DFT results

monoclinic Li$_{2}$MgHfO$_{4}$ (P2/c) by an optimally tuned hybrid (PBE-based, with a spin-orbit correction) → calculated lowest direct band gap minus fundamental band gap from the optimally tuned hybrid 0.11 eV
orthorhombic Ta$_{7}$Nb$_{6}$Te$_{26}$ (Ama2) by r2SCAN+rVV10 → heat of formation -0.45 eV per atom
triclinic Rb$_{2}$Os$_{2}$O$_{9}$ (P$\bar{1}$) by HSE → calculated band gap 2.72 eV
rhombohedral Mn$_{11}$Pt$_{29}$(0001) (R$\bar{3}$m) by r²SCAN → workfunction 4.97 eV
Ba2Au2Si (Cmcm) by r²SCAN → bulk modulus 40 GPa
trigonal CsLa$_{2}$PS$_{2}$ (P$\bar{3}$m1) by r2SCAN+rVV10 → bulk modulus 50 GPa
monoclinic TiSi$_{3}$O$_{8}$ (P2) by the study of doping limits (r2SCAN, against HSE06's band edges) → depth of the n-type pinning level below the bottom of the conduction band -0.20 eV
monoclinic MgTi$_{5}$O$_{10}$ (P2$_{1}$/m) by r²SCAN (remark: the magnetic order is undecided) → total magnetic moment per atom 0.12 μB per atom
HfZr2TaC2N2 (Cmmm) by r²SCAN → V/N 11.9 Å^3/atom
orthorhombic Cd(OH)F (cadmium hydroxyfluoride) (Pnma), (010) slab, against: Si by r2SCAN+rVV10 → ionisation energy I at the semilocal level 6.93 eV, χ (semilocal DFT) 4.45 eV
trigonal Zr$_{4}$Co$_{2}$As$_{5}$ (P$\bar{3}$m1) by r²SCAN → bulk modulus 130 GPa
hexagonal KTaNbMoSi$_{6}$N$_{12}$ (P$\bar{6}$) by r²SCAN → total magnetic moment per atom 0.00 μB per atom
orthorhombic BaGdO$_{2}$F (Imma) by HSE → HSE06-calculated scattering efficiency S of the strongest Raman band above 50 cm⁻¹ 63.8 10⁻⁹ per cm and steradian, HSE06 Raman efficiency summed over all non-longitudinal modes above 50 cm⁻¹ 258.9 10⁻⁹ per cm and steradian, fraction of the total integrated Raman intensity in the strongest peak (HSE06) 25 %, frequency of the highest optical mode at Γ calculated with the HSE06 hybrid functional, neglecting LO–TO splitting 609 cm-1
tetragonal LuO(OH) (lutetium oxyhydroxide) (I4/m) by r²SCAN → heat of formation -2.77 eV per atom
orthorhombic InCl (indium(I) chloride) (Cmcm), (010) slab by r²SCAN → surface energy per unit area 0.07 J/m^2
ZnAlON (Pca21), Be on Al's site by r2SCAN, against HSE06's band edges → E$_{A}$ − E$_{V}$ 1.37 eV, ionization energy of the deepest defect level, measured from the nearer band edge 1.37 eV
Ta10NbPd (P4/mmm), (100) surface by PET-MAD, on structures that it relaxed and DFT didn't (remark: on the Ta5Pd side of (100), next to Ta) → H$_{2}$O dissociation final-state energy E$_{FS}$ (adjacent fragments, ML potential energies and geometries) -2.74 eV
monoclinic NaAlSe$_{2}$ (C2/c) by HSE → calculated band gap 3.42 eV
cubic Ba$_{7}$Ta$_{8}$O$_{24}$ (Pm$\bar{3}$m), compare: mixture by GGA-PBEsol → PBEsol equilibrium volume 13.63 Å^3/atom, PBEsol formation energy -3.023 eV per atom
tetragonal Sr$_{2}$CdS$_{2}$F$_{2}$(112) (P4$_{2}$/nmc) by r²SCAN → surface energy per unit area 0.67 J/m^2
Na3SbO (C2/m) by r2SCAN+rVV10 → V/N 23.6 Å^3/atom
Ir3BeGa2 (P4mm) by r²SCAN → total magnetic moment per atom 0.00 μB per atom
FeNiP6 (Pna21) by r²SCAN → crystal density 4.46 g/cm^3, E$_{hull}$ (compound itself excluded from the hull) 110 meV per atom, cohesive energy 4.01 eV per atom
Ba2CuScO4 (P4/mmm) by HSE → calculated E$_{g}$^dir 3.54 eV, calculated fundamental gap including spin–orbit effects 3.41 eV, crystal density 5.46 g/cm^3, E$_{hull}$ (compound itself excluded from the hull) -41 meV per atom